DFT results

Crystal; Symmetry; System; Theory; Remark; Result; measured
BaCu4As2; Cmmm; 10 GPa; PBEsol; -; frequency of the lowest Γ-point optical mode (negative values denote imaginary frequencies) 45.14 cm⁻¹; -
MgZnIn4O8; F-43m; -; r²SCAN+rVV10; -; average electron effective mass 0.24 m_e; -
Sc3Ti2GaCo6; Immm; -; PET-OMat-S (machine-learned potential); -; formation energy per atom -0.39 eV atom⁻¹; -
Be2Zn; Fd-3m; -; SCAN; -; density of states N(E) averaged over approximately EF ± 0.2 eV 0.119 states/eV per atom; -
ScAlN2; P3m1; uniaxially strained by -2.25% along [11-20]; OFR2; -; computed Eg (direct) 3.241 eV; -
elemental gallium-III; I4/mmm; -; HISS; -; computed band gap 0.00 eV; Ga (phase not stated): band gap 0 eV (a metal, no gap)
AgHg2InSe3S; Cm; -; PBEsol+D3(BJ); doubtful: it includes the strain energy of another functional's geometry; mixing enthalpy with respect to Cm AgHg2InS4 and Cm AgHg2InSe4 8.170 meV per atom; -
Ru4Al3In9; P1; (001) biaxial strain, ε = +1.2%; PBEsol; without LO-TO splitting; maximum zone-center phonon frequency (no LO-TO splitting) 346 cm⁻¹; -
germanium disulphide; Fdd2; -; PBEsol; -; computed band gap 2.36 eV; GeS2 (phase not stated): band gap 3.4 eV
Ba3NP; P6_3/mmc; -; HSE06; -; computed Eg (direct) 1.552 eV; -
KVF2Cl2; P4/mmm; -; HSE03; -; total magnetic moment per atom 0.33 μB/atom; -
RbLiSnCl6; P312; at 1 GPa; r²SCAN+D3(BJ); -; atomic volume 27.7 Å^3/atom; -
ZnAl2GeN4; I-42m; -; HSE06; -; frequency of the lowest Γ-point optical mode (negative values denote imaginary frequencies) 196.5 cm⁻¹; -
KTaO3; Pm-3m; +0.75% biaxial strain in the (110) plane; DD-r²SCANH; -; computed band gap 3.93 eV; KTaO3 (Pm-3m): band gap 3.6 eV (n-type)
PtPd2In; P4/mmm; -; r²SCAN; -; formation energy per atom -0.47 eV atom⁻¹; -
rhombohedral KNbO3; R3m; +4.5% uniaxial strain along [11-20], other dimensions held; HSE06; -; computed Eg (direct) 4.822 eV; -
Ta3CN2; Amm2; -; MACE-MPA-0 (machine-learned potential); -; atomic volume 11.5 Å^3/atom; -
LiCuGa2Se2S2; C2; (010) biaxial strain, ε = +2.4%; r²SCAN; -; frequency of the lowest Γ-point optical mode (negative values denote imaginary frequencies) 73.77 cm⁻¹; -
TaVN2; P-6; -; PBEsol; -; "C33 683.1 GPa; C44 184.4 GPa; polycrystalline Poisson's ratio ν (Hill average) 0.261; longitudinal wave speed cL in a polycrystal 7.309 km/s; S-wave velocity of the polycrystalline material 4.159 km/s; elastic Debye temperature θD 632.6 K"; -
antiperovskite Ca3SnO; Pm-3m; +1.5% biaxial strain in the (111) plane, other dimensions held; CHGNet 0.3.0 (machine-learned potential); without LO-TO splitting; maximum zone-center phonon frequency (no LO-TO splitting) 155 cm⁻¹; -
10H-carborundum; P3m1; (10-10) biaxial strain, ε = -0.5%; HSE06+BSE; -; refractive index n at 589 nm with electron-hole interaction 2.638; unstrained SiC (phase not stated): refractive index 2.68 (average)
Pb2MgSn2S5; R-3m; -; PET-OMat-S (machine-learned potential); -; bulk modulus B 55 GPa; -
AlB2-type magnesium diboride; P6/mmm; uniaxially strained by +1.5% along [11-20]; mBEEF; -; "density of states N(E) averaged over approximately EF ± 0.2 eV 0.216 states/eV per atom; mean Fermi velocity ⟨vF⟩ 8.603 10⁵ m/s; energy relative to the unstrained structure 2.604 meV per atom; uniaxial stress (tension positive) 6.355 GPa"; -
VSnO2; R-3m; -; PBEsol; -; formation energy per atom -1.69 eV atom⁻¹; -